Calculated properties

compound  symmetry  case  theory  remark  result
SnGe₃Si₆  R3m, No. 160  -  MACE-MPA-0 (machine-learned potential)  -  lowest Γ-point phonon frequency excluding acoustic modes (imaginary reported as negative) 49.72 1/cm
BAl₃Sb₄  R3m, No. 160  at a pressure of 0.5 GPa  MACE-MPA-0 (machine-learned potential)  -  lowest Γ-point phonon frequency excluding acoustic modes (imaginary reported as negative) 42.33 1/cm
MgGa₂SiN₄  I-42m, No. 121  at a pressure of 6 GPa  GW (G0W0 from r2SCAN)  -  calculated energy band gap 4.85 eV
CaZrGeO₅  C2/c, No. 15  +1.6% (001) biaxial strain  CHGNet 0.3.0 (machine-learned potential)  -  average volume per atom 14.3 A^3/atom
Rb₃SbF₆  R3, No. 146  -  DFT-r2SCAN  -  unit-cell parameter a 6.835 Å; crystallographic density D_x 3.968 g/cm3; mean NN distance 2.337 Å; average nearest-neighbor distance around Rb (CN = 6) 2.816 Å
Ga4C3  R-3m  +1.6% biaxial strain in the (0001) plane  DFT-r2SCAN  -  calculated smallest direct gap 1.318 eV
TiW₂CN₂  Cm, No. 8  -  optB86b-vdW  doubtful: it includes the strain energy of another functional's geometry  E_form -0.90 eV per atom
YbMn₂Sb₂  P-3m1, No. 164  -  rVV10  not the ground state; doubtful: it relaxed to a cell whose proportions differ from the given one's by over 8%; 4f moments left out  net magnetization 1.32 μ_B/atom